Simulation summary

Sc2Pt2Al (Immm) by r2SCAN -> elastic constant (C44) 20.5 GPa, elastic constant (C55) 37.4 GPa, elastic constant (C66) 60.6 GPa
La6P2Te3Se (C2/m) by r2SCAN+rVV10 -> elastic constant (C46) -11.3 GPa